ordered Sn1.25Ge0.75Pb (P3m1, trigonal) by PBEsol -> DOS near EF (about ±0.4 eV) 0.252 states/eV per atom